| Formula | Symmetry | Case | Method | V/N [Å³ per atom] |
|---|---|---|---|---|
| Zr3Au2In | #123 | uniaxially strained by +1% along [001] | r2SCAN | 20.4 |